reaction Ni(CH3N(CH3)CH2C(CH3)O)(dmap)* → Ni(dmap)* + CH3N(CH3)CH2C(CH3)O* on Al/Ni-terminated NiAl(110), dmap: 1-dimethylamino-2-propoxide by rev-vdW-DF2 (remark: this method missed its lab check; close to its periodic image, so may depend on the cell's size; no saddle was found on the path) => peak energy of the proposed reaction pathway with respect to the adsorbed reactant 0.29 eV
InGaZnO4 with an amorphous structure, O atom (bonded to 1 Ga and 3 Zn; 2.67 Å from the defect) at an O vacancy holding one H (charge -1; as H on metal; the missing O was bonded to 1 In, 1 Ga and 1 Zn; nearest metals Ga at 1.8 Å, Zn at 2.1 Å, In at 2.6 Å, Zn at 2.7 Å and Zn at 3.3 Å) by LAK on r2SCAN geometries (remark: such values missed their lab check; a learned potential made the glass; it may ionize in a larger cell; metals trap two of the electrons, and in HSE06 such forms are almost never as stable as charge +1; includes a lasting rearrangement of the glass; the sign means little, as η is near 1) => ¹⁷O QCC (C_Q) 2.27 MHz
EI fragmentation ReF + e⁻ → F⁺ + Re + 2e⁻ in the gas phase by ωB97M-V//ωB97X-D3(BJ) (remark: not checked against measurements; includes a large, rough spin-orbit shift; a ground state's spin is unsure) => thermochemical reaction threshold ΔE(0 K) 21.91 eV
dissociation of adsorbed SiCl3F into adsorbed SiCl2F and Cl on the Ni/Si-terminated NiSi(111) surface by RPBE//rev-vdW-DF2 (remark: not checked against measurements) => reaction energy E_rxn, non-interacting separate adsorbates -1.25 eV